Calculations on Ca₃Zn₈Ga (space group R3m) with DFT (r2SCAN) yield a Ca 3d PDOS at E_F (states/eV/Ca atom) of 0.54, a Zn 3d PDOS at E_F (states/eV/Zn atom) of 0.008, a Ga 4s PDOS at E_F (states/eV/Ga atom) of 0.076 and a Ga 4p PDOS at E_F (states/eV/Ga atom) of 0.39. With DFT (r2SCAN), we obtain for NpNiAsN (space group P4/nmm) a Np 6d PDOS at E_F (states/eV/Np atom) of 0.17, a Np 5f PDOS at E_F (states/eV/Np atom) of 1.30, a Ni 3d PDOS at E_F (states/eV/Ni atom) of 0.66, an As 4s PDOS at E_F (states/eV/As atom) of 0.031, an As 4p PDOS at E_F (states/eV/As atom) of 0.41 and a N 2p PDOS at E_F (states/eV/N atom) of 0.072. Calculations on BaAu₄Sn₄ (space group C2/m) with DFT (r2SCAN) yield a Ba 5d PDOS at E_F (states/eV/Ba atom) of 0.56, an Au 5d PDOS at E_F (states/eV/Au atom) of 0.093, a Sn 5s PDOS at E_F (states/eV/Sn atom) of 0.090 and a Sn 5p PDOS at E_F (states/eV/Sn atom) of 0.50. Calculations on NbNiB2 (space group Pnma) with DFT (r2SCAN) yield a Nb 4d PDOS at E_F (states/eV/Nb atom) of 0.65, a Ni 3d PDOS at E_F (states/eV/Ni atom) of 0.75 and a B 2p PDOS at E_F (states/eV/B atom) of 0.12. Calculations on Nb4RhPt3 (space group C2/m) with DFT (r2SCAN) yield a Nb 4d PDOS at E_F (states/eV/Nb atom) of 0.80, a Rh 4d PDOS at E_F (states/eV/Rh atom) of 0.32 and a Pt 5d PDOS at E_F (states/eV/Pt atom) of 0.21. Calculations on La4Pt3Cu (space group Pmm2) with DFT (r2SCAN) yield a La 5d PDOS at E_F (states/eV/La atom) of 1.05, a La 4f PDOS at E_F (states/eV/La atom) of 0.10, a Pt 5d PDOS at E_F (states/eV/Pt atom) of 0.12 and a Cu 3d PDOS at E_F (states/eV/Cu atom) of 0.074. With DFT (r2SCAN), we obtain for Ni₅ZnSe (space group P4/mmm) a Ni 3d PDOS at E_F (states/eV/Ni atom) of 0.37, a Zn 3d PDOS at E_F (states/eV/Zn atom) of 0.004 and a Se 4p PDOS at E_F (states/eV/Se atom) of 0.12. Calculations on V₂Mo₈Al (space group C2/m) with DFT (r2SCAN) yield a V 3d PDOS at E_F (states/eV/V atom) of 0.67, a Mo 4d PDOS at E_F (states/eV/Mo atom) of 0.61 and an Al 3p PDOS at E_F (states/eV/Al atom) of 0.24.